1. the reaction CH3CH(CH3)OH* → CH3CH(CH2)OH* + H* on Mo(110) precovered with 1.1 PhMe per nm², 1.75 nm² cell: r2SCAN+rVV10//rev-vdW-DF2 (remark: the same calculation in rev-vdW-DF2 missed its lab check on clean surfaces' barriers; any barrier to entering the layer is left out) energy of the transition state relative to the gas-phase reactant -0.24 eV